Crystal & System & Method & Remark & Result \\
\hline
H_i point defect near the interface of a-Al$_{2}$O$_{3}$ on a-InGaZnO$_{4}$ & 2.2 Å into the amorphous InGaZnO4 from interface 2, bonded to 1 O at charge +1, bonded to 1 In at charge -1 & HSE06 & one site in one model & spin-only total magnetic moment of the supercell, charge state +1 0.00 Bohr magnetons; nearest-neighbor distance of the H atom, to O, charge state +1 0.988 angstrom; IAO-based partial atomic charge on H at total charge +1 0.38 e \\
O-deficient site (V_O) with 2 H added, close to the a-HfO$_{2}$/a-InGaZnO$_{4}$ interface & 0.0 Å into the amorphous HfO2 from interface 1 & HSE06 & one site in one model; the passivant doesn't stay bonded at the defect & spin-only total magnetic moment of the supercell, charge state +2 0.00 Bohr magnetons \\
an adatom of F on free-standing monolayer 2H-MoS2 & - & HSE06 & such sites, shapes and spins missed their lab check & total magnetic moment (spin only) in charge state +1 0.0 Bohr magnetons; distance from F to the nearest S atom, charge state q = +1 1.58 angstrom; F atom height h relative to the outer atomic plane of the sheet at charge +1 1.40 angstrom; Bader charge on F (q = +1) -0.67 e; total magnetic moment (spin only) in charge state 0 1 Bohr magnetons; distance from F to the nearest S atom, charge state q = 0 1.80 angstrom \\
V_N near the Si$_{3}$N$_{4}$/Si(001) interface & 0.2 Å into the amorphous Si3N4 from interface 2, at a site bonded to 3 Si & HSE06 & one site in one model & spin-only total magnetic moment of the supercell, charge state +1 0.00 Bohr magnetons; nearest Si–Si spacing across the vacancy for q = +1 2.41 angstrom \\
an O vacancy near the interface of amorphous Al2O3 on amorphous In3GaZn2O8 & 4.2 Å into the amorphous Al2O3 from interface 1, at a site bonded to 3 Al & HSE06 & one site in one model & spin-only total magnetic moment of the supercell, charge state +2 0.00 Bohr magnetons; nearest Al–Al spacing across the vacancy for q = +2 3.13 angstrom \\
isolated In atom dissolved interstitially in an amorphous Si-rich SiN:H dielectric (H atomic fraction 13%) & charge +1, mean over cells & r²SCAN & the glass is a bond-switching model & net spin moment at the start of migration 0 Bohr magnetons; In nearest-neighbor distance before migration 2.45 angstrom; elastic strain energy of the glass network at the start of migration 0.24 eV \\
N vacancy near the interface of a Si$_{3}$N$_{4}$ layer on the polar faces of Al$_{0.25}$Ga$_{0.75}$N & 5.3 Å into the amorphous Si3N4 from interface 2, the N face, (000-1), of Al0.25Ga0.75N against Si3N4, at a site bonded to 3 Si & HSE06 & one site in one model & spin-only total magnetic moment of the supercell, charge state +3 0.00 Bohr magnetons; nearest Si–Si spacing across the vacancy for q = +3 4.91 angstrom \\
H_i point defect near the interface of a-HfO$_{2}$ on a-InGa$_{3}$Zn$_{2}$O$_{8}$ & 1.9 Å into the amorphous InGa3Zn2O8 from interface 2, bonded to 1 O at charge +1, bonded to 1 In at charge -1 & HSE06 & one site in one model & spin-only total magnetic moment of the supercell, charge state -1 0.00 Bohr magnetons; nearest-neighbor distance of the H atom, to In, charge state -1 1.686 angstrom; IAO-based partial atomic charge on H at total charge -1 -0.15 e \\